| crystal | space group | system | method | remark | substitution energy E_sub [eV] |
|---|---|---|---|---|---|
| NbMoS4 | P-6m2 | titanium-for-niobium substitution (Ti(Nb)), substitution level 1/4 | PET-OMat-S (machine-learned potential) | doubtful: it includes the strain energy of another functional's geometry | -0.2 |